amorphous SiO2 with 4.1 OH groups/nm², Cl atom (in Cl3Si; bonded to Si; one of 3 alike) of the adsorbed product of the step O-H* + Si(nPr)Cl3 → O-SiCl3* + C3H8, coverage 0.69 per nm² by PBEsol ΔSCF on r2SCAN+rVV10 geometries (remark: not checked against measurements; one small patch, and a learned potential made the glass; the surface is metastable, as it has a lower form; the product may have lower forms) => core-level Cl 2p3/2 binding-energy shift (relative to Cl bonded to Si in gaseous Si(nPr)Cl3) 0.05 eV